Computed values

Ag2TaNbO6 (P4/mmm) | r²SCAN | silver 4d occupation number per atom: 9.9 | occupied Ag 4d band center relative to the valence band maximum: -1.33 eV | tantalum 5d occupation number per atom: 2.3 | occupied Ta 5d band center relative to the valence band maximum: -4.34 eV | niobium 4d occupation number per atom: 2.5 | occupied Nb 4d band center relative to the valence band maximum: -4.31 eV
Na2Y3AgSe6 (C2/m) | r2SCAN+rVV10 | silver 4d occupation number per atom: 9.9 | occupied Ag 4d band center relative to the valence band maximum: -2.72 eV | yttrium 4d occupation number per atom: 1.8 | selenium 4p occupation number per atom: 4.9 | occupied Se 4p band center relative to the valence band maximum: -1.98 eV
Cd4PoSe3 (#25) | r2SCAN+rVV10 | cadmium 4d occupation number per atom: 10 | occupied Cd 4d band center relative to the valence band maximum: -8.50 eV | polonium 6p occupation number per atom: 5.0 | occupied Po 6p band center relative to the valence band maximum: -1.86 eV | selenium 4p occupation number per atom: 5.2 | occupied Se 4p band center relative to the valence band maximum: -2.67 eV
Ta3MoMn8 (#156) | r²SCAN | tantalum 5d occupation number per atom: 4.1 | occupied Ta 5d band center relative to the Fermi level: -2.25 eV | molybdenum 4d occupation number per atom: 5.4 | occupied Mo 4d band center relative to the Fermi level: -2.14 eV | manganese 3d occupation number per atom: 5.7 | occupied Mn 3d band center relative to the Fermi level: -2.88 eV
C12H18N2O2 (#14) | r2SCAN+rVV10 | carbon 2p occupation number per atom: 2.8 | occupied C 2p band center relative to the valence band maximum: -4.74 eV | hydrogen 1s occupation number per atom: 0.7 | occupied H 1s band center relative to the valence band maximum: -4.76 eV | oxygen 2p occupation number per atom: 4.7 | occupied O 2p band center relative to the valence band maximum: -2.53 eV
Ba4IrGa (#15) | r²SCAN | barium 5p occupation number per atom: 6.0 | occupied Ba 5p band center relative to the Fermi level: -14.15 eV | iridium 5d occupation number per atom: 8.8 | occupied Ir 5d band center relative to the Fermi level: -1.93 eV | gallium 4s occupation number per atom: 1.7 | occupied Ga 4s band center relative to the Fermi level: -5.40 eV
La4RhSi (#15) | r²SCAN | lanthanum 5d occupation number per atom: 2.2 | occupied La 5d band center relative to the Fermi level: -1.61 eV | lanthanum 4f occupation number per atom: 0.2 | occupied La 4f band center relative to the Fermi level: -1.48 eV | rhodium 4d occupation number per atom: 8.2 | occupied Rh 4d band center relative to the Fermi level: -2.75 eV
Sr3YPd8 (#160) | r²SCAN | yttrium 4d occupation number per atom: 1.8 | occupied Y 4d band center relative to the Fermi level: -2.73 eV | palladium 4d occupation number per atom: 9.5 | occupied Pd 4d band center relative to the Fermi level: -2.81 eV
Dy4N2Te3 (P21/c) | r2SCAN+rVV10 | tellurium 5p occupation number per atom: 4.7 | occupied Te 5p band center relative to the valence band maximum: -2.00 eV
Ba6S2I3Br (#12) | r2SCAN+rVV10 | barium 5p occupation number per atom: 6.0 | occupied Ba 5p band center relative to the Fermi level: -14.94 eV | sulfur 3p occupation number per atom: 5.4 | occupied S 3p band center relative to the Fermi level: -4.11 eV | iodine 5p occupation number per atom: 5.7 | occupied I 5p band center relative to the Fermi level: -5.59 eV
CaBiMnO5 (#14) | r2SCAN+U | bismuth 6s occupation number per atom: 1.7 | occupied Bi 6s band center relative to the valence band maximum: -8.68 eV | bismuth 6p occupation number per atom: 1.3 | occupied Bi 6p band center relative to the valence band maximum: -3.94 eV | manganese 3d occupation number per atom: 4.8 | occupied Mn 3d band center relative to the valence band maximum: -4.60 eV
Cs3BiF6 (P21/c) | r²SCAN | fluorine 2p occupation number per atom: 5.7 | occupied F 2p band center relative to the valence band maximum: -2.44 eV
Ba2PdPuO6 (#148) | r2SCAN+U | barium 5p occupation number per atom: 5.9 | occupied Ba 5p band center relative to the valence band maximum: -11.75 eV | palladium 4d occupation number per atom: 7.9 | occupied Pd 4d band center relative to the valence band maximum: -4.18 eV | plutonium 6d occupation number per atom: 1.6 | occupied Pu 6d band center relative to the valence band maximum: -3.82 eV
C16H20NiO10 (#2) | r2SCAN+rVV10 | nickel 3d occupation number per atom: 8.2 | occupied Ni 3d band center relative to the valence band maximum: -1.58 eV | hydrogen 1s occupation number per atom: 0.6 | occupied H 1s band center relative to the valence band maximum: -6.95 eV | carbon 2p occupation number per atom: 2.6 | occupied C 2p band center relative to the valence band maximum: -5.56 eV
Mg14ZnSn (#38) | r²SCAN | zinc 3d occupation number per atom: 10 | occupied Zn 3d band center relative to the Fermi level: -7.43 eV | tin 5s occupation number per atom: 1.9 | occupied Sn 5s band center relative to the Fermi level: -7.54 eV | tin 5p occupation number per atom: 4.1 | occupied Sn 5p band center relative to the Fermi level: -3.05 eV
NaBi(SeO4)2 (C2/m) | r²SCAN | bismuth 6s occupation number per atom: 1.9 | occupied Bi 6s band center relative to the valence band maximum: -7.95 eV | bismuth 6p occupation number per atom: 1.2 | occupied Bi 6p band center relative to the valence band maximum: -4.40 eV | selenium 4p occupation number per atom: 1.4 | occupied Se 4p band center relative to the valence band maximum: -5.53 eV
C26H18F8N4O8 (#2) | r2SCAN+rVV10 | nitrogen 2p occupation number per atom: 3.2 | occupied N 2p band center relative to the valence band maximum: -5.85 eV | fluorine 2p occupation number per atom: 5.2 | occupied F 2p band center relative to the valence band maximum: -5.91 eV
Ba3Ag4Zn4 (#71) | r²SCAN | barium 5p occupation number per atom: 6.0 | occupied Ba 5p band center relative to the Fermi level: -14.10 eV | silver 4d occupation number per atom: 9.9 | occupied Ag 4d band center relative to the Fermi level: -5.06 eV | zinc 3d occupation number per atom: 10 | occupied Zn 3d band center relative to the Fermi level: -7.51 eV
CuCm2(SO4)2(TeO3)2 (#2) | r2SCAN+U | tellurium 5s occupation number per atom: 1.4 | occupied Te 5s band center relative to the valence band maximum: -8.06 eV | tellurium 5p occupation number per atom: 1.9 | occupied Te 5p band center relative to the valence band maximum: -4.09 eV | sulfur 3p occupation number per atom: 1.2 | occupied S 3p band center relative to the valence band maximum: -6.61 eV
CaZr2H7 (#107) | r²SCAN | zirconium 4d occupation number per atom: 3.1 | occupied Zr 4d band center relative to the Fermi level: -3.65 eV | hydrogen 1s occupation number per atom: 1.3 | occupied H 1s band center relative to the Fermi level: -5.68 eV
Tl4SeI2 (#55) | r2SCAN+rVV10 | thallium 6s occupation number per atom: 1.9 | occupied Tl 6s band center relative to the valence band maximum: -4.66 eV | thallium 6p occupation number per atom: 1.0 | selenium 4p occupation number per atom: 4.5 | occupied Se 4p band center relative to the valence band maximum: -1.77 eV | iodine 5p occupation number per atom: 5.2
K2AgAs (#63) | r2SCAN+rVV10 | potassium 3p occupation number per atom: 6.0 | occupied K 3p band center relative to the valence band maximum: -14.53 eV | silver 4d occupation number per atom: 9.8 | occupied Ag 4d band center relative to the valence band maximum: -4.01 eV | arsenic 4s occupation number per atom: 1.8 | occupied As 4s band center relative to the valence band maximum: -9.58 eV
KAmO3 (#221) | r²SCAN | oxygen 2p occupation number per atom: 4.6 | occupied O 2p band center relative to the valence band maximum: -2.41 eV
InGa3 (P63/mmc) | r²SCAN | gallium 4p occupation number per atom: 1.7 | occupied Ga 4p band center relative to the Fermi level: -4.15 eV